Calculated properties

AgPb2GaS4 in Pmn21 by HSE06 hybrid DFT => computed E$_{g}$ (direct) 2.122 eV
SrMoPO2 in P4/mmm by r2SCAN meta-GGA => atomic volume 15.7 Å³ per atom
Mg$_{3}$Nb$_{2}$O$_{8}$ in C2/m, no. 12, -1% strain applied along the [100] axis by GGA-PBEsol => atomic volume 11.7 Å³ per atom
Rb$_{3}$RhO$_{4}$ in I4/mmm, no. 139, -1% strain applied along the [100] axis by GGA-PBEsol => net magnetization 0.25 μB per atom
MgCdHg$_{2}$Se$_{4}$ in P3m1, no. 156, (0001) biaxial strain, ε = -3% by r2SCAN meta-GGA => unit cell dimension a 4.202 angstrom, c-axis lattice parameter 28.96 angstrom, crystal density 6.402 g cm⁻³, avg. NN distance r$_{NN}$ 2.617 angstrom, shortest Mg–neighbor distance in the first coordination shell 2.562 angstrom, longest Mg bond length in the first coordination shell 2.571 angstrom
Au$_{2}$AlGaO$_{4}$ in R$\bar{3}$m, no. 166 by DFT-LDA => G$_{H}$ 71.07 GPa, isotropic Young's modulus in the Voigt–Reuss–Hill (VRH) scheme 190.7 GPa, C$_{11}$ 307.5 GPa, C$_{12}$ 111.8 GPa, C$_{13}$ 123.8 GPa
Al$_{2}$B$_{2}$P$_{3}$N in P3m1, no. 156 by GGA-PBEsol (remark: without LO-TO splitting) => highest optical phonon frequency at Γ 736 1/cm
TiRuSb2O8 in Amm2 by DFT-LDA => density of states within about 0.4 eV of the Fermi energy 0.400 states/eV per atom
Sr4Sc2C in I41/amd, at 4.5 GPa by WC => density of states within about 0.4 eV of the Fermi energy 1.866 states/eV per atom
Sn2TaZrO6 in R3m by MACE-MPA-0 (machine-learned potential) (remark: without LO-TO splitting) => highest optical phonon frequency at Γ 632 1/cm
UPO in P4/nmm, no. 129 by GGA-PBEsol => G$_{H}$ 88.90 GPa, isotropic Young's modulus in the Voigt–Reuss–Hill (VRH) scheme 226.4 GPa, C$_{11}$ 240.5 GPa, C$_{12}$ 156.5 GPa, C$_{13}$ 94.44 GPa, C$_{33}$ 329.9 GPa
NiCo$_{4}$Ge$_{2}$ in R$\bar{3}$m, no. 166, (0001) biaxial strain, ε = +1.5% by GGA-PBEsol => atomic volume 12.0 Å³ per atom
Ge$_{4}$Zn$_{2}$O$_{4}$Br$_{3}$Cl in P1, no. 1, under 8 GPa by r2SCAN+rVV10 => unit cell dimension a 5.862 angstrom, lattice constant b 6.132 angstrom, c-axis lattice parameter 6.868 angstrom, crystal density 5.706 g cm⁻³, avg. NN distance r$_{NN}$ 2.126 angstrom, shortest Cl–neighbor distance in the first coordination shell 2.418 angstrom
UAu$_{4}$Al in F$\bar{4}$3m, no. 216 by LDA (VWN) => density of states within about 0.2 eV of the Fermi energy 1.994 states/eV per atom, electron spin polarization in an energy window around E$_{F}$ 88.64 %, maximum local spin moment 2.342 μ_B
B2 ruthenium aluminide in Pm$\bar{3}$m, no. 221, applied [001]–[110] shear of +3% by AM05 => density of states within about 0.2 eV of the Fermi energy 0.770 states/eV per atom, mean carrier speed at the Fermi energy 5.689 10⁵ m/s, strain energy per atom 5.303 meV per atom, stress in shear 4.321 GPa
Li2CdSiS2Se2 in C2 by DD-PBE0 => computed E$_{g}$ (direct) 3.751 eV
Nb$_{2}$P$_{3}$ in Cmcm, no. 63 by PET-MAD-S 1.6 (machine-learned potential) (remark: without LO-TO splitting) => highest optical phonon frequency at Γ 376 1/cm
YCrCo$_{6}$ in P4/mmm, no. 123 by GGA-PBEsol (remark: doubtful) => enthalpy of formation 0.08 eV/atom
Hf$_{3}$Fe$_{2}$Ni in P4/mmm, no. 123 by HSE06 hybrid DFT => computed band gap E$_{g}$ 0.00 eV
PtW$_{2}$Te$_{3}$Se$_{3}$ in R3, no. 146 by r2SCAN+rVV10 => computed band gap E$_{g}$ 0.00 eV
Cr$_{4}$Al$_{11}$ in P$\bar{1}$, no. 2 by GGA-PBEsol (remark: doubtful: the cell's symmetry or starting geometry may have kept it from a lower structure) => atomic volume 14.4 Å³ per atom
Cd4ZnS4Te in Imm2 by GGA-PBEsol => CBM effective mass 0.09 m₀
fcc antimony in Fm$\bar{3}$m, no. 225 by PBEsol+SOC => density of states within about 0.2 eV of the Fermi energy 0.681 states/eV per atom
In$_{2}$Sc$_{3}$N$_{5}$ in R3m, no. 160 by MACE-MPA-0 (machine-learned potential) (remark: without LO-TO splitting) => highest optical phonon frequency at Γ 611 1/cm